Calculated properties

At the HSE06 level, a neutral vacant strontium site in strontium nickel germanide SrNiGe2 (#166) (32-site supercell) shows a density of states within about 0.4 eV of the Fermi level of 0.264 states/eV per atom.